DFT results

According to r2SCAN+rVV10, SF₆* on m-HfO₂(001) fluorinated with 7.6 bridging F per nm² (non-dissociative adsorption, θ = 0.95 nm⁻²) (remark: one of several forms of this termination; the surface is metastable, as it has a lower form) has a length of the shortest adsorbate-to-surface F-Hf bond of 2.61 angstrom and a largest change in S–F bond distance upon adsorption of 0.042 angstrom.